At the r2SCAN+U level, Rb2PuSi3O9 (P63/m) shows a nearest-neighbour Si–O distance of 1.60 Å, a nearest-neighbour Pu–O distance of 2.23 Å and a nearest-neighbour Rb–O distance of 2.95 Å.